Computed values

Within HSE, MgZnSiGeO6 (space group #146) ((0001) plane strained biaxially by -1.5%) is found to have a computed band gap of 5.51 eV. Within GGA-PBEsol, alpha-Ti (space group #194) (remark: without LO-TO splitting) is found to have a top optical phonon of 194 cm-1.